We ran r²SCAN+rVV10 on cluster of 2 Ir atoms on Si(110) terminated by a single H on each top Si atom (lowest form found, including any reaction with the surface) (remark: it reacts with the surface, and a lower structure may well be missing) and found that its minimum intra-cluster Ir-Ir bond length is 2.91 angstrom, its shortest bond length to surface H is 1.56 angstrom, its Σm_Hirshfeld over the cluster atoms (spin only) is 0.0 μB and its cluster–support adhesion energy, E$_{adh}$ (gas-phase cluster fixed in the adsorbed geometry as reference, positive for binding) is 10.42 eV.
We ran r²SCAN+rVV10 on Ir_5 adsorbed on pristine β-Si$_{3}$N$_{4}$(0001) (lowest heaped or upright form) (remark: the surface is metastable, as it has a lower form) and found that its minimum intra-cluster Ir-Ir bond length is 2.32 angstrom, its shortest bond length to surface N is 1.98 angstrom, its net Bader charge of the cluster is -0.70 e, its Σm_Hirshfeld over the cluster atoms (spin only) is 0.8 μB and its cluster–support adhesion energy, E$_{adh}$ (gas-phase cluster fixed in the adsorbed geometry as reference, positive for binding) is 14.93 eV.
When a 2-atom Ir cluster on monolayer h-BN (lowest heaped or upright form) is calculated with r²SCAN+rVV10, the minimum intra-cluster Ir-Ir bond length is 2.23 angstrom, the shortest bond length to surface N is 2.20 angstrom, the net Bader charge of the cluster is 0.00 e, the Σm_Hirshfeld over the cluster atoms (spin only) is 3.8 μB and the cluster–support adhesion energy, E$_{adh}$ (gas-phase cluster fixed in the adsorbed geometry as reference, positive for binding) is 1.25 eV.
When Ir4 cluster adsorbed on clean GaN(10$\bar{1}$0) (lowest heaped or upright form) is calculated with r²SCAN+rVV10, the minimum intra-cluster Ir-Ir bond length is 2.37 angstrom, the shortest bond length to surface N is 2.11 angstrom, the net Bader charge of the cluster is -0.02 e, the Σm_Hirshfeld over the cluster atoms (spin only) is 2.0 μB and the cluster–support adhesion energy, E$_{adh}$ (gas-phase cluster fixed in the adsorbed geometry as reference, positive for binding) is 8.37 eV.
When Ir_6 on α-cristobalite SiO$_{2}$(101) with 4.9 F/nm² (lowest flat-lying form) is calculated with r²SCAN+rVV10 (remark: the flat form isn't level), the minimum intra-cluster Ir-Ir bond length is 2.35 angstrom, the shortest bond length to surface F is 3.05 angstrom, the net Bader charge of the cluster is 0.14 e, the Σm_Hirshfeld over the cluster atoms (spin only) is 0.1 μB and the cluster–support adhesion energy, E$_{adh}$ (gas-phase cluster fixed in the adsorbed geometry as reference, positive for binding) is 0.97 eV.
When Ir_5/graphene (lowest flat-lying form) is calculated with r²SCAN+rVV10 (remark: the flat form isn't level), the minimum intra-cluster Ir-Ir bond length is 2.44 angstrom, the shortest bond length to surface C is 2.08 angstrom, the net Bader charge of the cluster is 0.44 e, the Σm_Hirshfeld over the cluster atoms (spin only) is 4.7 μB and the cluster–support adhesion energy, E$_{adh}$ (gas-phase cluster fixed in the adsorbed geometry as reference, positive for binding) is 1.57 eV.
We ran PBEsol on a 5-atom Ir cluster on bare RuAl(110) (lowest heaped or upright form) and found that its minimum intra-cluster Ir-Ir bond length is 2.50 angstrom, its shortest bond length to surface Al is 2.43 angstrom, its net Bader charge of the cluster is -1.90 e, its Σm_Hirshfeld over the cluster atoms (spin only) is 0.0 μB and its cluster–support adhesion energy, E$_{adh}$ (gas-phase cluster fixed in the adsorbed geometry as reference, positive for binding) is 15.45 eV.
We ran r²SCAN+rVV10 on a cluster of 5 Ir atoms on TiN(111) where the next N layer is replaced in full by NH (lowest flat-lying form) (remark: a lower flat form between the capping groups may have been missed; an idealized termination) and found that its minimum intra-cluster Ir-Ir bond length is 2.31 angstrom, its shortest bond length to surface H is 2.02 angstrom, its net Bader charge of the cluster is -0.69 e, its Σm_Hirshfeld over the cluster atoms (spin only) is 4.9 μB and its cluster–support adhesion energy, E$_{adh}$ (gas-phase cluster fixed in the adsorbed geometry as reference, positive for binding) is 2.62 eV.
When Ir cluster with 5 atoms on Mo(110) (lowest heaped or upright form) is calculated with r²SCAN+rVV10, the minimum intra-cluster Ir-Ir bond length is 2.53 angstrom, the shortest bond length to surface Mo is 2.42 angstrom, the net Bader charge of the cluster is -2.69 e, the Σm_Hirshfeld over the cluster atoms (spin only) is 0.0 μB and the cluster–support adhesion energy, E$_{adh}$ (gas-phase cluster fixed in the adsorbed geometry as reference, positive for binding) is 19.25 eV.